Simulation summary

BaAgScSeS2 in Cmcm | HSE06 | ε∞: 6.34 | refractive index n: 2.52 | linear birefringence: 0.224 | reflectance R (hν < Eg): 0.186 | electronic polarisability: 22.0 Å³ per formula unit
Sc2(TeO3)3 in P21/c | r2SCAN | ε∞: 4.04 | ionic dielectric constant: 9.38 | refractive index n: 2.01 | linear birefringence: 0.074 | reflectance R (hν < Eg): 0.113 | electronic polarisability: 25.5 Å³ per formula unit
Ag3(AsF6)F2 in C222 | r2SCAN and r2SCAN+rVV10 (remark: has imaginary modes) | ε∞: 2.55 | refractive index n: 1.60 | linear birefringence: 0.043 | reflectance R (hν < Eg): 0.053 | electronic polarisability: 15.3 Å³ per formula unit | frequency of the highest polar LO mode: 732 cm-1
6H-ZnSe in P63mc | HSE06 | ε∞: 6.01 | refractive index n: 2.45 | linear birefringence: 0.008 | reflectance R (hν < Eg): 0.177 | electronic polarisability: 6.79 Å³ per formula unit [experiment: ZnSe (F-43m): electronic permittivity = 5.7, refractive index = 2.4 (infrared)]
MgTi2O2(PO4)2 in P21/c | HSE06 | ε∞: 3.35 | refractive index n: 1.83 | linear birefringence: 0.147 | reflectance R (hν < Eg): 0.086 | electronic polarisability: 18.2 Å³ per formula unit
Cu6SnWSe8 in F-43m | HSE06 | ε∞: 7.24 | refractive index n: 2.69 | linear birefringence: 0.000 | reflectance R (hν < Eg): 0.210 | electronic polarisability: 58.1 Å³ per formula unit
Gd3NbO7 in Pnma | HSE06 | ε∞: 4.29 | refractive index n: 2.07 | linear birefringence: 0.039 | reflectance R (hν < Eg): 0.122 | electronic polarisability: 18.8 Å³ per formula unit
Se2S in C2 | HSE06 | ε∞: 7.27 | refractive index n: 2.70 | linear birefringence: 0.818 | reflectance R (hν < Eg): 0.211 | electronic polarisability: 12.6 Å³ per formula unit